SnGe3Si6 (I-4m2) / GFN1-xTB (tight binding) / GH: 33.67 GPa / polycrystalline Young's modulus (Hill): 88.21 GPa / elastic stiffness c11: 127.6 GPa / elastic stiffness c12: 44.93 GPa / elastic stiffness c13: 60.82 GPa / elastic stiffness c33: 108.0 GPa
MgTiF6 (P-31c) / PET-MAD-S 1.6 (machine-learned potential) / GH: 37.83 GPa / polycrystalline Young's modulus (Hill): 83.20 GPa / elastic stiffness c11: 63.79 GPa / elastic stiffness c12: 4.91 GPa / elastic stiffness c13: 20.45 GPa / elastic stiffness c33: 111.8 GPa
Sc4Sb3Se (Cmmm, No. 65) / PET-OMAD-S (machine-learned potential) / GH: 40.72 GPa / polycrystalline Young's modulus (Hill): 102.9 GPa / Poisson's ratio (Hill): 0.264 / longitudinal sound speed in the polycrystalline material: 4.773 km s⁻¹ / polycrystalline transverse sound velocity: 2.704 km s⁻¹ / Debye temperature ΘD from the average sound velocity: 313.6 K
Cd6S3SeTe2 (Cm, No. 8) / PET-MAD-S 1.6 (machine-learned potential) / GH: 13.92 GPa / polycrystalline Young's modulus (Hill): 38.10 GPa / Poisson's ratio (Hill): 0.368 / longitudinal sound speed in the polycrystalline material: 3.559 km s⁻¹ / polycrystalline transverse sound velocity: 1.624 km s⁻¹ / Debye temperature ΘD from the average sound velocity: 177.5 K
Y3CoGaS7 (P63) / SevenNet-0 (machine-learned potential) / GH: 24.81 GPa / polycrystalline Young's modulus (Hill): 65.16 GPa / elastic stiffness c11: 84.67 GPa / elastic stiffness c12: 39.21 GPa / elastic stiffness c13: 43.19 GPa / elastic stiffness c33: 106.5 GPa
ZrNi2Sb (P63/mmc) / PET-OMat-S (machine-learned potential) / GH: 60.87 GPa / polycrystalline Young's modulus (Hill): 160.2 GPa / elastic stiffness c11: 231.0 GPa / elastic stiffness c12: 134.4 GPa / elastic stiffness c13: 96.05 GPa / elastic stiffness c33: 203.1 GPa
Ni2CoWSi5 (Imm2, No. 44) / PET-OMat-S (machine-learned potential) / GH: 50.05 GPa / polycrystalline Young's modulus (Hill): 136.1 GPa / Poisson's ratio (Hill): 0.359 / longitudinal sound speed in the polycrystalline material: 5.805 km s⁻¹ / polycrystalline transverse sound velocity: 2.722 km s⁻¹ / Debye temperature ΘD from the average sound velocity: 381.5 K
Ta13Cu3 (Amm2, No. 38) / PET-MAD-S 1.6 (machine-learned potential) / GH: 49.53 GPa / polycrystalline Young's modulus (Hill): 135.3 GPa / Poisson's ratio (Hill): 0.366 / longitudinal sound speed in the polycrystalline material: 3.878 km s⁻¹ / polycrystalline transverse sound velocity: 1.782 km s⁻¹ / Debye temperature ΘD from the average sound velocity: 232.9 K
TiMn2ZnO6 (R3, No. 146) / DFT (PBEsol) / GH: 64.38 GPa / polycrystalline Young's modulus (Hill): 172.2 GPa / elastic stiffness c11: 308.8 GPa / elastic stiffness c12: 140.6 GPa / elastic stiffness c13: 113.8 GPa / elastic stiffness c33: 246.8 GPa
FeMg4STe4 (I-4, No. 82) / PET-OMat-S (machine-learned potential) / GH: 14.05 GPa / polycrystalline Young's modulus (Hill): 37.57 GPa / elastic stiffness c11: 53.51 GPa / elastic stiffness c12: 29.10 GPa / elastic stiffness c13: 32.61 GPa / elastic stiffness c33: 50.65 GPa
ordered Sc0.2Al0.8N (Imm2, No. 44) / r2SCAN meta-GGA / GH: 98.91 GPa / polycrystalline Young's modulus (Hill): 253.8 GPa / Poisson's ratio (Hill): 0.283 / longitudinal sound speed in the polycrystalline material: 9.928 km s⁻¹ / polycrystalline transverse sound velocity: 5.460 km s⁻¹
CoTaScSi2 (C2/m, No. 12) / PET-OMat-S (machine-learned potential) / GH: 95.95 GPa / polycrystalline Young's modulus (Hill): 240.6 GPa / Poisson's ratio (Hill): 0.254 / longitudinal sound speed in the polycrystalline material: 6.178 km s⁻¹ / polycrystalline transverse sound velocity: 3.549 km s⁻¹ / Debye temperature ΘD from the average sound velocity: 477.3 K